Ag4S7Te (space group No. 1)
functional: GGA-PBEsol
remark: doubtful: the cell and its end members may not have kept one structure
mixing energy relative to AgS2 and AgTe2 in the Cc structure: -14.33 meV per atom